First-principles data

Zr3PtO (#63) was studied in r²SCAN, where its NN Zr–O separation equals 2.30 angstrom and its NN Zr–Pt separation equals 2.76 angstrom.

NaCrW2O8 (#13) was studied in r2SCAN+U, where its modulus of elasticity in shear equals 54.1 GPa, its elastic modulus equals 138 GPa, its Poisson's ratio equals 0.28, its calculated density equals 6.81 g/cm³, its incompressibility K equals 102 GPa and its universal elastic anisotropy index equals 1.0.